Computed values

Formula, System, Functional, Al-N Wiberg bond order (bond to the leaving group), Intrinsic atomic orbital charge on the central Al [e], Intrinsic atomic orbital charge on the leaving N [e]
intermediate in the aqueous cleavage of the Al-N bond of [Al(OH)3-NH2]⁻ (a cluster model of AlN in an alkali) by H3PO4, "3 further explicit waters, etchant at 1 mol/L, a path on which the metal first binds the new group; at this point: with the bond whole and a new group other than water on the metal", ωB97M-V/SMD//B3LYP-D4, 0.34, 1.47, -0.80